- AuCu$_{3}$Sn$_{4}$ (space group C2/m): PBE (remark: doubtful: it includes the strain energy of another functional's geometry) formation enthalpy -0.06 eV per atom
- hexagonal iron selenide: PBEsol formation enthalpy -0.13 eV per atom; vs observed: formation enthalpy = -75 kJ/mol (NiAs type, 298 K)